DFT results

Within PBEsol on HSE06 geometries, Ca on Zr's site next to interstitial H in monoclinic ZrO2 (P21/c) (charge 0, spin 1/2, about C1 symmetry, nucleus: Ca with 1 H at 2.21 Å and 7 O at 2.22 to 2.50 Å, part of the defect, 2.5 Å from the atom with the most spin) (remark: this charge is never the stable one; the isotropic part lacks core polarization) is found to have an isotropic ⁴³Ca hyperfine coupling a of 0.72 MHz and an axial ⁴³Ca hyperfine coupling b (A∥ = a + 2b) of -0.99 MHz.
The Ca–Ca complex (Ca_Al–Ca_Al) in sapphire (aluminum oxide) (charge -1, spin 1/2, about C1 symmetry, nucleus: Ca with 6 O at 2.05 to 2.40 Å, part of the defect, 2.22 Å from the atom with the most spin) was studied in DD-PBE0 on HSE06 geometries (remark: the isotropic part lacks core polarization), where its isotropic ⁴³Ca hyperfine coupling a equals 5.71 MHz and its axial ⁴³Ca hyperfine coupling b (A∥ = a + 2b) equals -0.33 MHz.